Simulation summary

1. NdNiRuAs2 [P4/nmm], pair: Ni Ru: PET-OMat, in a cluster expansion on structures that the potential relaxed and DFT didn't (remark: or higher) temperature of full disorder by a learned potential's cluster expansion 4000 K